First-principles data

rhombohedral ordered In₀.₅Ga₁.₅O₃ (space group R3̄, rhombohedral); r²SCAN+D3(BJ)-ATM; formation enthalpy: -2.0 eV per atom
monoclinic S₂Se (space group C2, monoclinic), at a pressure of 1 GPa; PBE+D3(BJ); cell length a: 6.933 Å; b-axis length: 4.137 Å; c-axis lattice parameter: 9.328 Å; ρ_calc: 3.553 g/cm³; average nearest-neighbour interatomic distance: 2.142 Å; shortest Se–X distance (X in the first shell): 2.282 Å